Computed values

## monoclinic Ac$_2$FeInO$_6$ [C2/m, monoclinic]
r2SCAN+U results
Fe-site V$_{zz}$: -0.96 ×10²¹ V/m²
asymmetry parameter of the electric field gradient at Fe: 0.42
In-site V$_{zz}$: -1.76 ×10²¹ V/m²
asymmetry parameter of the electric field gradient at In: 0.52
magnitude of the In quadrupole coupling constant: 32.8 MHz
highest zero-field quadrupole resonance frequency of the In nuclei: 5.34 MHz

## monoclinic PbAcO$_2$I [P2$_1$/m, monoclinic]
r2SCAN+rVV10 results
Pb-site V$_{zz}$: -20.0 ×10²¹ V/m²
asymmetry parameter of the electric field gradient at Pb: 0.16
Ac-site V$_{zz}$: 17.1 ×10²¹ V/m²
asymmetry parameter of the electric field gradient at Ac: 0.27
I-site V$_{zz}$: -5.52 ×10²¹ V/m²
asymmetry parameter of the electric field gradient at I: 0.99

## tetragonal Sc$_5$Mg$_2$Rh$_2$Ga [P4/mbm, tetragonal]
DFT (r2SCAN) results
Mg-site V$_{zz}$: -0.55 ×10²¹ V/m²
asymmetry parameter of the electric field gradient at Mg: 0.82
magnitude of the Mg quadrupole coupling constant: 2.65 MHz
highest zero-field quadrupole resonance frequency of the Mg nuclei: 0.723 MHz
Rh-site V$_{zz}$: 6.74 ×10²¹ V/m²
asymmetry parameter of the electric field gradient at Rh: 0.78

## orthorhombic TiV$_2$Cr$_2$ [Cmcm, orthorhombic]
DFT (r2SCAN) results
Ti-site V$_{zz}$: -1.04 ×10²¹ V/m²
asymmetry parameter of the electric field gradient at Ti: 0.97
magnitude of the Ti quadrupole coupling constant: 6.22 MHz
highest zero-field quadrupole resonance frequency of the Ti nuclei: 1.20 MHz

## tetragonal Ni$_{12}$Al$_3$Si [P4/mmm, tetragonal]
DFT (r2SCAN) results
Si-site V$_{zz}$: -0.01 ×10²¹ V/m²

## orthorhombic HfTaGe [Pnma, orthorhombic]
DFT (r2SCAN) results
Hf-site V$_{zz}$: 5.15 ×10²¹ V/m²
asymmetry parameter of the electric field gradient at Hf: 0.37
magnitude of the Hf quadrupole coupling constant: 420 MHz
highest zero-field quadrupole resonance frequency of the Hf nuclei: 88.7 MHz
Ta-site V$_{zz}$: -10.9 ×10²¹ V/m²
asymmetry parameter of the electric field gradient at Ta: 0.14

## GeSi [P-3m1]
DFT (r2SCAN) results
Ge-site V$_{zz}$: -0.132 ×10²¹ V/m²
asymmetry parameter of the electric field gradient at Ge: 0.00
magnitude of the Ge quadrupole coupling constant: 0.624 MHz
highest zero-field quadrupole resonance frequency of the Ge nuclei: 0.104 MHz
Si-site V$_{zz}$: 0.84 ×10²¹ V/m²
asymmetry parameter of the electric field gradient at Si: 0.00

## tetragonal CuInV$_4$S$_8$ [I$\bar{4}$m2, tetragonal]
DFT (r2SCAN) results
Cu-site V$_{zz}$: 1.15 ×10²¹ V/m²
asymmetry parameter of the electric field gradient at Cu: 0.00
magnitude of the Cu quadrupole coupling constant: 6.10 MHz
highest zero-field quadrupole resonance frequency of the Cu nuclei: 3.05 MHz
In-site V$_{zz}$: 1.81 ×10²¹ V/m²
asymmetry parameter of the electric field gradient at In: 0.00

## orthorhombic Sc$_2$Co$_3$Ge$_4$ [Cmce, orthorhombic]
DFT (r2SCAN) results
Sc-site V$_{zz}$: -2.06 ×10²¹ V/m²
asymmetry parameter of the electric field gradient at Sc: 0.72
magnitude of the Sc quadrupole coupling constant: 11.0 MHz
highest zero-field quadrupole resonance frequency of the Sc nuclei: 2.22 MHz

## tetragonal Sc$_2$ZrInB [P4/mmm, tetragonal]
DFT (r2SCAN) results
Sc-site V$_{zz}$: -10.0 ×10²¹ V/m²
asymmetry parameter of the electric field gradient at Sc: 0.14
magnitude of the Sc quadrupole coupling constant: 53.4 MHz
highest zero-field quadrupole resonance frequency of the Sc nuclei: 11.4 MHz
Zr-site V$_{zz}$: -26.0 ×10²¹ V/m²
asymmetry parameter of the electric field gradient at Zr: 0.00

## monoclinic Fe$_2$Ni$_6$Au [C2/m, monoclinic]
DFT (r2SCAN) results
Fe-site V$_{zz}$: 0.98 ×10²¹ V/m²
asymmetry parameter of the electric field gradient at Fe: 0.64

## monoclinic Ca$_3$In$_2$Cl$_8$ [C2/m, monoclinic]
r2SCAN+rVV10 results
In-site V$_{zz}$: -1.66 ×10²¹ V/m²
asymmetry parameter of the electric field gradient at In: 0.16
magnitude of the In quadrupole coupling constant: 31.0 MHz
highest zero-field quadrupole resonance frequency of the In nuclei: 5.15 MHz